Calculated properties

Within HSE06, the complex formed by the fluorine interstitial and a germanium atom occupying a silicon lattice site in α-quartz silicon(IV) oxide (P3221, No. 154) (charge 0, spin 1/2, about C1 symmetry, nucleus: F with 1 Ge at 1.82 Å and 1 O at 2.02 Å, part of the defect, 2.02 Å from the atom with the most spin) (remark: HSE06, which gave the structure, may spread the hole too far; in a test radical the isotropic part was over 25% off the all-electron value) is found to have a smallest-magnitude principal value of the ¹⁹F hyperfine tensor of -174 MHz, a ¹⁹F principal hyperfine coupling constant (intermediate in magnitude) of -179 MHz, a largest-magnitude principal value of the ¹⁹F hyperfine tensor of 1230 MHz and an A_FC^core(¹⁹F) of -333 MHz.